formula & system & method & remark & result \\
\hline
a shorted capacitor of polar (Pca21) ZrO2 (001) between V-ended VN(111) electrodes & 8 cation planes thick, rock-salt VN strained to fit the film, abrupt single-domain model, polarization counted from cubic fluorite, planes counted from the interface that the polarization points away from & r2SCAN+rVV10 & not checked against measurements; the electrode is strained by up to 5.0% & polar cation–anion off-centring along the film normal in cation layer 2 0.29 Å; polar cation–anion off-centring along the film normal in cation layer 3 0.30 Å; polar cation–anion off-centring along the film normal in cation layer 4 0.31 Å; polar cation–anion off-centring along the film normal in cation layer 5 0.31 Å; polar cation–anion off-centring along the film normal in cation layer 6 0.31 Å; polar cation–anion off-centring along the film normal in cation layer 7 0.31 Å \\
short-circuited ZrB2(0001)/Pca2_1-HfO2(001)/ZrB2(0001) heterostructure with each electrode terminated by its B plane & 8 cation planes thick, AlB2-type ZrB2 strained to fit the film, abrupt single-domain model, polarization counted from cubic fluorite, planes counted from the interface that the polarization points away from & r2SCAN+rVV10 & not checked against measurements & polar cation–anion off-centring along the film normal in cation layer 2 0.31 Å; polar cation–anion off-centring along the film normal in cation layer 3 0.33 Å; polar cation–anion off-centring along the film normal in cation layer 4 0.34 Å; polar cation–anion off-centring along the film normal in cation layer 5 0.34 Å; polar cation–anion off-centring along the film normal in cation layer 6 0.35 Å; polar cation–anion off-centring along the film normal in cation layer 7 0.34 Å \\
short-circuited Al(110)/Pca2_1-Hf0.5Zr0.5O2(001)/Al(110) heterostructure & 8 cation planes thick, ordered alloy, fcc Al strained to fit the film, abrupt single-domain model, polarization counted from cubic fluorite, planes counted from the interface that the polarization points away from & r2SCAN+rVV10 & not checked against measurements; the electrode is strained by up to 6.9%; an electrode reconstructed & polar cation–anion off-centring along the film normal in cation layer 2 0.29 Å; polar cation–anion off-centring along the film normal in cation layer 3 0.30 Å; polar cation–anion off-centring along the film normal in cation layer 4 0.30 Å; polar cation–anion off-centring along the film normal in cation layer 5 0.31 Å; polar cation–anion off-centring along the film normal in cation layer 6 0.31 Å; polar cation–anion off-centring along the film normal in cation layer 7 0.31 Å \\
a shorted capacitor of polar (Pca21) Hf0.5Zr0.5O2 (001) between W-ended WN(0001) electrodes & 8 cation planes thick, ordered alloy, NiAs-type WN strained to fit the film, abrupt single-domain model, polarization counted from cubic fluorite, planes counted from the interface that the polarization points away from & r2SCAN+rVV10 & not checked against measurements; the electrode is strained by up to 7.2% & polar cation–anion off-centring along the film normal in cation layer 2 0.26 Å; polar cation–anion off-centring along the film normal in cation layer 3 0.29 Å; polar cation–anion off-centring along the film normal in cation layer 4 0.29 Å; polar cation–anion off-centring along the film normal in cation layer 5 0.30 Å; polar cation–anion off-centring along the film normal in cation layer 6 0.30 Å; polar cation–anion off-centring along the film normal in cation layer 7 0.30 Å \\
short-circuited IrO2(100)/Pca2_1-Hf0.5Zr0.5O2(001)/IrO2(100) heterostructure with each electrode terminated by its O plane & 8 cation planes thick, ordered alloy, rutile IrO2 strained to fit the film, abrupt single-domain model, polarization counted from cubic fluorite, polarized from bottom to top, with one O moved from the film's outermost layer into the electrode at the top interface, one per 79 Å², neutral cell, planes counted from the interface that the polarization points away from & r2SCAN+rVV10 & not checked against measurements; an electrode reconstructed; the film became distorted at an interface & polar cation–anion off-centring along the film normal in cation layer 2 0.09 Å; polar cation–anion off-centring along the film normal in cation layer 3 0.18 Å; polar cation–anion off-centring along the film normal in cation layer 4 0.18 Å; polar cation–anion off-centring along the film normal in cation layer 5 0.19 Å; polar cation–anion off-centring along the film normal in cation layer 6 0.18 Å; polar cation–anion off-centring along the film normal in cation layer 7 0.18 Å \\
short-circuited Mo(110)/Pca2_1-Hf0.5Zr0.5O2(001)/Mo(110) heterostructure & 8 cation planes thick, ordered alloy, bcc Mo strained to fit the film, abrupt single-domain model, polarization counted from cubic fluorite, with Y in place of all the outermost cations and 1/2 O removed for each outermost cation at its top interface, polarized away from the top interface, planes counted from the interface that the polarization points away from & r2SCAN+rVV10 & not checked against measurements & polar cation–anion off-centring along the film normal in cation layer 2 0.23 Å; polar cation–anion off-centring along the film normal in cation layer 3 0.21 Å; polar cation–anion off-centring along the film normal in cation layer 4 0.21 Å; polar cation–anion off-centring along the film normal in cation layer 5 0.21 Å; polar cation–anion off-centring along the film normal in cation layer 6 0.20 Å; polar cation–anion off-centring along the film normal in cation layer 7 0.19 Å \\
short-circuited Pd(111)/Pca2_1-ZrO2(001)/Pd(111) heterostructure & 8 cation planes thick, fcc Pd strained to fit the film, abrupt single-domain model, polarization counted from cubic fluorite, planes counted from the interface that the polarization points away from & r2SCAN+rVV10 & not checked against measurements; the electrode is strained by up to 5.9% & polar cation–anion off-centring along the film normal in cation layer 2 0.32 Å; polar cation–anion off-centring along the film normal in cation layer 3 0.32 Å; polar cation–anion off-centring along the film normal in cation layer 4 0.32 Å; polar cation–anion off-centring along the film normal in cation layer 5 0.33 Å; polar cation–anion off-centring along the film normal in cation layer 6 0.34 Å; polar cation–anion off-centring along the film normal in cation layer 7 0.36 Å \\
a shorted capacitor of polar (Pca21) Hf0.5Zr0.5O2 (001) between TaN(110) electrodes & 8 cation planes thick, ordered alloy, rock-salt TaN strained to fit the film, abrupt single-domain model, polarization counted from cubic fluorite, planes counted from the interface that the polarization points away from & r2SCAN+rVV10 & not checked against measurements & polar cation–anion off-centring along the film normal in cation layer 2 0.21 Å; polar cation–anion off-centring along the film normal in cation layer 3 0.25 Å; polar cation–anion off-centring along the film normal in cation layer 4 0.25 Å; polar cation–anion off-centring along the film normal in cation layer 5 0.25 Å; polar cation–anion off-centring along the film normal in cation layer 6 0.25 Å; polar cation–anion off-centring along the film normal in cation layer 7 0.26 Å \\
short-circuited TiN(111)/Pca2_1-Hf0.5Zr0.5O2(001)/TiN(111) heterostructure with each electrode terminated by its Ti plane & 8 cation planes thick, ordered alloy, rock-salt TiN strained to fit the film, abrupt single-domain model, polarization counted from cubic fluorite, polarized from bottom to top, with one O vacancy between cation planes 3 and 4 from the bottom, on a site that is threefold in the bulk, one per 79 Å², neutral cell, planes counted from the interface that the polarization points away from & r2SCAN+rVV10 & not checked against measurements; the film became distorted at an interface & polar cation–anion off-centring along the film normal in cation layer 2 0.25 Å; polar cation–anion off-centring along the film normal in cation layer 3 0.26 Å; polar cation–anion off-centring along the film normal in cation layer 4 0.26 Å; polar cation–anion off-centring along the film normal in cation layer 5 0.26 Å; polar cation–anion off-centring along the film normal in cation layer 6 0.26 Å; polar cation–anion off-centring along the film normal in cation layer 7 0.18 Å \\
short-circuited W(110)/Pca2_1-Hf0.5Zr0.5O2(001)/W(110) heterostructure & 8 cation planes thick, ordered alloy, at -1% biaxial strain, bcc W strained to fit the film, abrupt single-domain model, polarization counted from cubic fluorite, planes counted from the interface that the polarization points away from & r2SCAN+rVV10 & not checked against measurements & polar cation–anion off-centring along the film normal in cation layer 2 0.29 Å; polar cation–anion off-centring along the film normal in cation layer 3 0.31 Å; polar cation–anion off-centring along the film normal in cation layer 4 0.31 Å; polar cation–anion off-centring along the film normal in cation layer 5 0.31 Å; polar cation–anion off-centring along the film normal in cation layer 6 0.32 Å; polar cation–anion off-centring along the film normal in cation layer 7 0.32 Å \\
short-circuited Ru(0001)/Pca2_1-Hf0.5Zr0.5O2(111)/Ru(0001) heterostructure & 6 cation planes thick, ordered alloy, hcp Ru strained to fit the film, abrupt single-domain model, polarization counted from cubic fluorite, with 1 O removed for each outermost cation at its top interface, polarized away from the top interface, planes counted from the interface that the polarization points away from & r2SCAN+rVV10 & not checked against measurements & polar cation–anion off-centring along the film normal in cation layer 2 0.20 Å; polar cation–anion off-centring along the film normal in cation layer 3 0.19 Å; polar cation–anion off-centring along the film normal in cation layer 4 0.20 Å; polar cation–anion off-centring along the film normal in cation layer 5 0.19 Å; polar cation–anion off-centring along the film normal in cation layer 6 0.24 Å \\
short-circuited Pt(111)/Pca2_1-Hf0.5Zr0.5O2(001)/Pt(111) heterostructure & 8 cation planes thick, ordered alloy, fcc Pt strained to fit the film, abrupt single-domain model, polarization counted from cubic fluorite, planes counted from the interface that the polarization points away from & r2SCAN+rVV10 & not checked against measurements; the electrode is strained by up to 5.7%; an electrode reconstructed & polar cation–anion off-centring along the film normal in cation layer 2 0.30 Å; polar cation–anion off-centring along the film normal in cation layer 3 0.31 Å; polar cation–anion off-centring along the film normal in cation layer 4 0.31 Å; polar cation–anion off-centring along the film normal in cation layer 5 0.31 Å; polar cation–anion off-centring along the film normal in cation layer 6 0.32 Å; polar cation–anion off-centring along the film normal in cation layer 7 0.34 Å \\
a shorted capacitor of polar (Pca21) Hf0.5Zr0.5O2 (001) between Ta-ended TaC(111) electrodes & 8 cation planes thick, ordered alloy, rock-salt TaC strained to fit the film, abrupt single-domain model, polarization counted from cubic fluorite, planes counted from the interface that the polarization points away from & r2SCAN+rVV10 & not checked against measurements & polar cation–anion off-centring along the film normal in cation layer 2 0.30 Å; polar cation–anion off-centring along the film normal in cation layer 3 0.31 Å; polar cation–anion off-centring along the film normal in cation layer 4 0.32 Å; polar cation–anion off-centring along the film normal in cation layer 5 0.32 Å; polar cation–anion off-centring along the film normal in cation layer 6 0.33 Å; polar cation–anion off-centring along the film normal in cation layer 7 0.32 Å \\
a shorted capacitor of polar (Pca21) ZrO2 (001) between Cu(111) electrodes & 8 cation planes thick, fcc Cu strained to fit the film, abrupt single-domain model, polarization counted from cubic fluorite, planes counted from the interface that the polarization points away from & r2SCAN+rVV10 & not checked against measurements & polar cation–anion off-centring along the film normal in cation layer 2 0.32 Å; polar cation–anion off-centring along the film normal in cation layer 3 0.33 Å; polar cation–anion off-centring along the film normal in cation layer 4 0.33 Å; polar cation–anion off-centring along the film normal in cation layer 5 0.33 Å; polar cation–anion off-centring along the film normal in cation layer 6 0.34 Å; polar cation–anion off-centring along the film normal in cation layer 7 0.37 Å \\
short-circuited TaC(111)/Pca2_1-HfO2(001)/TaC(111) heterostructure with each electrode terminated by its C plane & 8 cation planes thick, rock-salt TaC strained to fit the film, single domain, polarization counted from cubic fluorite, planes counted from the interface that the polarization points away from & r2SCAN+rVV10 & not checked against measurements; an electrode reconstructed; an interface reacted & polar cation–anion off-centring along the film normal in cation layer 2 0.31 Å; polar cation–anion off-centring along the film normal in cation layer 3 0.33 Å; polar cation–anion off-centring along the film normal in cation layer 4 0.33 Å; polar cation–anion off-centring along the film normal in cation layer 5 0.34 Å; polar cation–anion off-centring along the film normal in cation layer 6 0.34 Å; polar cation–anion off-centring along the film normal in cation layer 7 0.35 Å \\
short-circuited IrO2(100)/Pca2_1-ZrO2(001)/IrO2(100) heterostructure with each electrode terminated by its O plane & 8 cation planes thick, rutile IrO2 strained to fit the film, single domain, polarization counted from cubic fluorite, polarity named as it started, planes counted from the interface that the polarization points away from & r2SCAN+rVV10 & not checked against measurements; the film didn't stay uniform, so its phase and any polarization are only the starting ones; an electrode reconstructed; an interface reacted & polar cation–anion off-centring along the film normal in cation layer 2 0.00 Å; polar cation–anion off-centring along the film normal in cation layer 3 0.02 Å; polar cation–anion off-centring along the film normal in cation layer 4 0.02 Å; polar cation–anion off-centring along the film normal in cation layer 5 0.02 Å; polar cation–anion off-centring along the film normal in cation layer 6 0.02 Å; polar cation–anion off-centring along the film normal in cation layer 7 0.06 Å \\